Simulation summary

## luzonite-type In0.25Ga0.75P in P-43m
DD-RSH-CAM with spin-orbit coupling results
theoretical band gap: 2.1 eV

## Rb3SmF6 in P2_1/c
GW (G₀W₀@r2SCAN) results
remark: 4f levels left out
theoretical band gap: 10.5 eV

## Mg2Ni3P in R-3m
r2SCAN+rVV10 results
theoretical band gap: 0.0 eV

## La8Ga2Ti2O19 in P-1
r²SCAN results
theoretical band gap: 4.2 eV

## Ba15CaO4F24 in Cm
PBE0 results
theoretical band gap: 5.8 eV

## Er6Ni12Al18N in Amm2, NSP calculation
r²SCAN results
remark: 4f levels left out
theoretical band gap: 0.0 eV

## HfSeS in P3m1
optB86b-vdW results
theoretical band gap: 0.6 eV

## Ba2PrSbO6 in R-3
r²SCAN results
remark: 4f levels left out
theoretical band gap: 4.8 eV

## AgIn8 in I4/mmm
PBEsol results
theoretical band gap: 0.0 eV

## YPt2Sn in P6_3/mmc
r2SCAN+rVV10 results
theoretical band gap: 0.0 eV

## Sr2Ga6O11 in Pnnm
HSE06 results
theoretical band gap: 4.5 eV

## Ag2HgSiTeSe3 in P1
HSE06 results
theoretical band gap: 1.6 eV

## K3BiCd2O6 in C2/m
HSE06 results
theoretical band gap: 2.5 eV

## dipotassium molybdate in C2/m
HSE06 results
theoretical band gap: 6.0 eV

## Cu8Ti15RuO40 in P1
HSE06 results
theoretical band gap: 2.2 eV

## Mn2VO5 in Pnma
r2SCAN+rVV10 results
theoretical band gap: 0.0 eV

## Lu3B5O12 in Pmna
HSE06 results
theoretical band gap: 7.2 eV

## Y3IrO6 in R-3
r2SCANh results
theoretical band gap: 3.5 eV

## BiInTe in P2_1/m
HSE06 results
theoretical band gap: 0.7 eV

## 10H-silicon carbide in P3m1, start: r²SCAN
GW (G₀W₀@r2SCAN) results
theoretical band gap: 3.3 eV
lab value: SiC (α, P63mc): band gap 3.1 eV (0 K)

## Ruddlesden-Popper Ba2ZrO4 in I4/mmm
G0W0 with spin-orbit coupling results
theoretical band gap: 5.2 eV

## SrBi2O6 in P-31m
HSEsol results
theoretical band gap: 3.0 eV
lab value: optical gap 2.0 eV (diffuse reflectance)

## half-Heusler LiMgBi in F-43m
r2SCAN+rVV10 results
theoretical band gap: 1.1 eV
lab value: band gap 0.4 eV (antifluorite type)

## Y7NbV8O32 in I-4
r²SCAN results
theoretical band gap: 0.6 eV

## ordered Mo3Ge0.25Si0.75 in Pmmm
r²SCAN results
theoretical band gap: 0.0 eV

## LiPt2 in Fd-3m
r²SCAN results
theoretical band gap: 0.0 eV

## LiCr3O8 in C2/m
HSE06 results
theoretical band gap: 3.3 eV

## AgIr7N16 in P1
HSE06 results
theoretical band gap: 0.0 eV

## silver metasilicate in P2_12_12_1
DD-r2SCANH with spin-orbit coupling results
theoretical band gap: 2.9 eV

## ZrOsAs in Pnma
r²SCAN results
theoretical band gap: 0.0 eV
lab value: ZrOsAs (phase not stated): band gap 0 eV (a metal, no gap)

## Zn2BeO3 in Imm2
HSE06 results
theoretical band gap: 3.6 eV

## Zr3N2 in R-3c
HSE06 results
theoretical band gap: 0.0 eV